Compound  Space group  Theory  Density [g/cm3]  Formation energy with respect to competing phases [meV per atom]  Cohesive energy of the solid [eV per atom]  N(E<sub>F</sub>) [per eV per atom]
CaAuAl  Pnma  r2SCAN  6.88  -48  3.78  0.33
cesium ruthenium antimonide (CsRu<sub>2</sub>Sb<sub>2</sub>)  I4/mmm  r2SCAN  6.78  104  3.90  0.65